{"formula": "ZnCu₃Sn₃SiP₈", "sg": "No. 5", "xc": "HSE06", "calculated band gap [eV]": 0.00}
{"formula": "MgVN₂", "sg": "No. 166", "case": "(10-10) surface plane, 4.2 Å thick film", "xc": "r2SCAN", "net magnetic moment [μB/atom]": 0.05}